DFT results

SCAN+rVV10 gives YAgSe2 [P-421m] an energy of formation of -1.4 eV/atom. r²SCAN gives Co3Al2Ge2 [Immm] an energy of formation of -0.3 eV/atom. HSE gives Ba2OS [R-3m] an energy of formation of -2.4 eV/atom. r²SCAN+D3(BJ) predicts that ZrPt3S8 [P-3m1] has an energy of formation of -0.8 eV/atom.